Simulation summary

Calculations on MnAu2F8 (P21/c) with hybrid DFT (HSE06) yield a calculated bandgap of 2.64 eV.